MACE-MPA-0 (machine-learned potential) predicts that hexagonal NaNbSe₂ (P6₃/mmc) (-1.2% equibiaxial strain in (0001)) has an energy relative to the unstrained cell of 3.491 meV/atom and a mean in-plane stress, positive in tension of -2.243 GPa.
DFT (PBE) gives wurtzite AlAs (+1.5% uniaxial deformation along [11̄00]) an energy relative to the unstrained cell of 1.691 meV/atom and a uniaxial stress, positive in tension of 1.550 GPa.
MACE-MPA-0 (machine-learned potential) predicts that trigonal InFe₂GaO₆ (P3̄m1) (+1.5% equibiaxial strain in (101̄0)) has an energy relative to the unstrained cell of 2.707 meV/atom and a mean in-plane stress, positive in tension of 2.447 GPa.
DFT (PBE) gives 19H-SiC (P3m1) (-2.4% biaxial strain in the (0001) plane) an energy relative to the unstrained cell of 23.27 meV/atom and a mean in-plane stress, positive in tension of -15.41 GPa.
PBE+D3(BJ) gives trigonal In₄Se₃S (P3m1) ((0001) biaxial strain, ε_∥ = +2%, ε_⊥ = 0) an energy relative to the unstrained cell of 5.766 meV/atom and a mean in-plane stress, positive in tension of 1.565 GPa.
MACE-MPA-0 (machine-learned potential) gives monoclinic PdNi₃Ge₂Si₂ (Pm) (+2% uniaxial deformation along [001]) an energy relative to the unstrained cell of 1.879 meV/atom and a uniaxial stress, positive in tension of 2.277 GPa.
DFT (PBEsol) predicts that tetragonal Pb₂ZrTiO₆ (I4mm) (-1% equibiaxial strain in (100)) has an energy relative to the unstrained cell of 2.075 meV/atom and a mean in-plane stress, positive in tension of -2.261 GPa.
r2SCAN meta-GGA gives Sn2ZrTiO6 (Pmm2) (+1.5% uniaxial strain along [010]) an energy relative to the unstrained cell of 1.258 meV/atom and a uniaxial stress, positive in tension of 2.063 GPa.
DFT (PBEsol) predicts that SnSSe (Cc) (+1.6% uniaxial strain along [010], other dimensions held) has an energy relative to the unstrained cell of 0.339 meV/atom and a uniaxial stress, positive in tension of 0.284 GPa.
PET-OMAD-S (machine-learned potential) gives FeNiB2 (Pmn21) (+2% biaxial strain in the (001) plane, other dimensions held) an energy relative to the unstrained cell of 11.47 meV/atom and a mean in-plane stress, positive in tension of 11.39 GPa.
DFT (PBE) predicts that V2TaTiC4 (P2/c) (-1.5% biaxial strain in the (100) plane) (remark: doubtful) has an energy relative to the unstrained cell of 8.625 meV/atom.
MACE-MPA-0 (machine-learned potential) predicts that NiCu (I41/amd) (+0.75% biaxial strain in the (001) plane) has an energy relative to the unstrained cell of 0.571 meV/atom and a mean in-plane stress, positive in tension of 1.051 GPa.
PET-MAD-S 1.6 (machine-learned potential) predicts that hexagonal VNbCP (P6̄m2) (-1.6% equibiaxial strain in (101̄0)) has an energy relative to the unstrained cell of 9.152 meV/atom and a mean in-plane stress, positive in tension of -7.404 GPa.
PET-OMat-S (machine-learned potential) predicts that monoclinic InGa₅P₃As₃ (Cm) (-2.25% equibiaxial strain in (001)) has an energy relative to the unstrained cell of 9.401 meV/atom and a mean in-plane stress, positive in tension of -2.994 GPa.
PET-OMat-S (machine-learned potential) gives monoclinic Co₂AgCu (P2/m) (+1.5% equibiaxial strain in (001)) an energy relative to the unstrained cell of 5.627 meV/atom and a mean in-plane stress, positive in tension of 4.458 GPa.
r2SCAN+D3(BJ) predicts that rhombohedral PbSnP₂ (R3m) (+3% equibiaxial strain in (0001)) has an energy relative to the unstrained cell of 15.34 meV/atom and a mean in-plane stress, positive in tension of 2.558 GPa.
DFT (PBEsol) gives Na6S5O (P31m) (-1.5% biaxial strain in the (0001) plane, other dimensions held) an energy relative to the unstrained cell of 2.262 meV/atom and a mean in-plane stress, positive in tension of -1.110 GPa.
DFT (PBEsol) predicts that tetragonal Ba₂HfO₄ (I4/mmm) (-2% uniaxial deformation along [001]) has an energy relative to the unstrained cell of 4.001 meV/atom and a uniaxial stress, positive in tension of -3.828 GPa.
DFT (PBE) predicts that PdCuSn8 (C222) (+2.4% uniaxial strain along [100], other dimensions held) (remark: doubtful) has an energy relative to the unstrained cell of 2.730 meV/atom.
PBE+D3(BJ) gives In5Ga3Se5S3 (Pm) (+2% biaxial strain in the (001) plane) an energy relative to the unstrained cell of 5.489 meV/atom and a mean in-plane stress, positive in tension of 1.659 GPa.
DFT (PBE) predicts that rhombohedral Ge₂STe (R3m) (+1.5% equibiaxial strain in (101̄0)) has an energy relative to the unstrained cell of 1.892 meV/atom and a mean in-plane stress, positive in tension of 0.812 GPa.
r2SCAN meta-GGA gives monoclinic SnSi₃O₈ (C2/m) ((010) biaxial strain, ε_∥ = -3%, ε_⊥ = 0) (remark: doubtful) an energy relative to the unstrained cell of 34.14 meV/atom.
DFT (PBEsol) predicts that tetragonal CuTlSe₂ (I4̄2d) (-1.5% equibiaxial strain in (110)) has an energy relative to the unstrained cell of 3.351 meV/atom and a mean in-plane stress, positive in tension of -1.374 GPa.
PET-MAD-S 1.6 (machine-learned potential) gives rhombohedral In₆GaTe₆Se (R3m) (+2% equibiaxial strain in (0001)) an energy relative to the unstrained cell of 4.184 meV/atom and a mean in-plane stress, positive in tension of 1.106 GPa.